PBEsol on HSE06 geometries run on HfO2 (space group Pca21), Mg on Hf's site next to Si on Hf's site, charge -3, spin 1/2, about C1 symmetry, nucleus: Si with 3 O at 1.67 to 1.70 Å, part of the defect and with the most spin (remark: the electron may be partly the host's own) finished: atomic spin population (Voronoi partitioning) = 0.562 electrons
r2SCAN on HSE06 geometries run on 3C-SiC (space group F-43m), B on Si's site next to C on Si's site, 3C polytype, charge 0, spin 1/2, about Cs symmetry, nucleus: C with 4 C at 1.57 to 1.68 Å, part of the defect, 1.57 Å from the atom with the most spin finished: atomic spin population (Voronoi partitioning) = -0.012 electrons
PBEsol on HSE06 geometries run on rutile tin(IV) oxide (space group No. 136), substitutional Co impurity at the Sn site (CoSn), charge -1, spin 2, about D2h symmetry, nucleus: Sn with 6 O at 2.05 to 2.09 Å, 3.68 Å from the atom with the most spin, mean of 4 alike finished: atomic spin population (Voronoi partitioning) = 0.004 electrons
HSE06 run on 2H-aluminium nitride, substitutional Zr impurity at the Al site next to a substitutional Zr impurity at the Al site (ZrAl–ZrAl), charge -1, spin 1/2, about Cs symmetry, nucleus: Zr with 5 N at 2.10 to 2.79 Å, part of the defect, 2.79 Å from the atom with the most spin finished: atomic spin population (Voronoi partitioning) = 0.181 electrons, PAW-sphere s spin population of the atom = 0.010 electrons, Np↑ − Np↓ in the atom's PAW sphere = 0.010 electrons, d-orbital spin population in the atom's PAW sphere = 0.060 electrons, f-projected spin magnetization within the atom's PAW sphere = 0.001 electrons
PBEsol on HSE06 geometries run on HfSiO4 (hafnium(IV) silicate) (space group No. 141), substitutional Co impurity at the Hf site (CoHf), charge 0, spin 5/2, about Cs symmetry, nucleus: Hf with 8 O at 2.08 to 2.28 Å, 3.84 Å from the atom with the most spin finished: atomic spin population (Voronoi partitioning) = -0.004 electrons
DD-PBE0 on HSE06 geometries run on diamond cubic elemental silicon (space group No. 227), B on a lattice site next to a Ni interstitial (B_Si–Ni_i), charge 0, spin 1/2, about Cs symmetry, nucleus: Si with 4 Si at 2.36 to 2.38 Å, 2.93 Å from the atom with the most spin, mean of 2 alike (remark: another electronic state than HSE06's) finished: atomic spin population (Voronoi partitioning) = 0.002 electrons
HSE06 run on ordered Hf0.5Zr0.5O2 (space group No. 7), substitutional W impurity at the Hf site next to an O monovacancy (WHf–VO), polar orthorhombic phase, Hf and Zr in alternate (001) planes, charge +3, spin 1/2, on the O site with 2 Hf and 2 Zr at a mean 2.19 Å, about C1 symmetry, nucleus: W with 6 O at 1.81 to 2.13 Å, part of the defect and with the most spin finished: atomic spin population (Voronoi partitioning) = 0.735 electrons, PAW-sphere s spin population of the atom = 0.048 electrons, Np↑ − Np↓ in the atom's PAW sphere = 0.003 electrons, d-orbital spin population in the atom's PAW sphere = 0.716 electrons, f-projected spin magnetization within the atom's PAW sphere = 0.001 electrons
PBEsol on HSE06 geometries run on zinc-blende Si0.5Ge0.5 (space group No. 216), W interstitial (W_i), an ordered alloy, charge +1, spin 1/2, about C3v symmetry, nucleus: W with 4 Si at 2.44 to 2.52 Å and 6 Ge at 2.79 to 2.87 Å, part of the defect and with the most spin (remark: sensitive to the k-mesh) finished: atomic spin population (Voronoi partitioning) = 0.128 electrons
HSE06 run on beta-trisilicon tetranitride (space group No. 176), substitutional vanadium impurity at the Si site, charge -2, spin 3/2, about Cs symmetry, nucleus: Si with 4 N at 1.66 to 1.75 Å, 3.18 Å from the atom with the most spin, mean of 2 alike finished: atomic spin population (Voronoi partitioning) = 0.010 electrons, PAW-sphere s spin population of the atom = 0.005 electrons, Np↑ − Np↓ in the atom's PAW sphere = 0.004 electrons, d-orbital spin population in the atom's PAW sphere = 0.002 electrons